optB88-vdW//rev-vdW-DF2 predicts that HCO* → CH* + O* on Ru(10-11) (remark: not checked against measurements) has a reaction energy (each species adsorbed separately) of -1.26 eV. r2SCAN+rVV10//rev-vdW-DF2 predicts that Mo(321): N$_2$H$_4$* → 2 NH$_2$* (remark: not checked against measurements) has a reaction energy (each species adsorbed separately) of -3.73 eV.